Computed values

| Formula | Symmetry | Theory | Remark | Formation energy [eV/atom] | lab value |
|---|---|---|---|---|---|
| orthorhombic tridymite (SiO2) | C2221 | DFT (PBE) | doubtful: it includes the strain energy of another functional's geometry | -2.71 | SiO2 (alpha quartz, P3121): formation enthalpy = -910.94 kJ/mol |